Computed values

When SrSc8In23 (P4/mmm) is calculated with r²SCAN, the magnetic moment per atom is 0.0 μB/atom.
We ran r²SCAN on IrSr2NaO6 (P21/c) and found that its magnetic moment per atom is 0.0 μB/atom.
We ran GGA-PBEsol on AlTi4C3 (P63/mmc) and found that its magnetic moment per atom is 0.0 μB/atom.
When CdZnSb2 (P212121) is calculated with r²SCAN, the magnetic moment per atom is 0.0 μB/atom.
When Zn8La2Ca (Immm) is calculated with r2SCAN+rVV10, the magnetic moment per atom is 0.0 μB/atom.
When Mn3CdSr8Ge8O4S24 (I-4) is calculated with r²SCAN (remark: the magnetic order is undecided), the magnetic moment per atom is 0.1 μB/atom.
When SrGe2O5 (Cmce) is calculated with HSE, the magnetic moment per atom is 0.0 μB/atom.
We ran r²SCAN on ordered TiGe0.125Si0.875 (P-1) and found that its magnetic moment per atom is 0.0 μB/atom.